Simulation summary

gold dialuminide [Fm$\bar{3}$m, No. 225], fluorite, sheared on the (001) plane in the [110] direction, all other stresses relaxed to zero | GGA-PBEsol (remark: not checked against measurements; in r2SCAN an instability sets in before the peak) | engineering shear strain at the peak stress: 22.6 %
α-cristobalite SiO$_2$(101) terminated by 4.9 non-geminal single silanol groups per nm², reaction O-Fe(acac)2* + H2O → O-Fe(OH)(acac)* + Hacac (co-reactant's ligand exchange; following O-H* + Fe(acac)3 → O-Fe(acac)2* + Hacac; the grafted Fe is bonded to one O of the surface), 1.63 nm² supercell | rev-vdW-DF2//r2SCAN+rVV10 (remark: not checked against measurements) | adsorption energy before reaction (negative if bound): -0.77 eV | reaction energy (from the separated reactants to the separated products): 0.62 eV | reaction energy (from the separated reactants to the adsorbed products, before desorption): 0.08 eV | desorption energy of the gaseous product: 0.54 eV
gallium zinc oxide (amorphous, 1 Ga per 1 Zn), O atom (neighbours Ga at 1.86 Å (which has 4 O), Ga at 1.89 Å (4 O), Ga at 1.89 Å (4 O)), defect-free quenched configuration #6, spectral broadening 1 eV, measured ZnO peak used as the energy calibration standard | LAK with a full core hole on r2SCAN geometries (remark: not checked against measurements; a learned potential made the glass) | peak cross-section of the O K-edge absorption (1st of 2 peaks): 1.15 Mb | peak cross-section of the O K-edge absorption (2nd of 2 peaks): 1.00 Mb
CoH(PF$_3$)$_4$* + H* → Co(PF$_3$)$_4$* + H$_2$* on Si-terminated CoSi$_2$(111) with a H precoverage of 8.1 per nm², supercell area of 1.49 nm² | r2SCAN+rVV10//rev-vdW-DF2 (remark: the same calculation in rev-vdW-DF2 missed its lab check on clean surfaces' barriers; the layer has a lower arrangement that the search missed; the clean surface's cell may differ in width; the clean surface's value is doubtful; further bonds break past the saddle) | energy of the transition state less that on the clean surface, both relative to the gas: -0.42 eV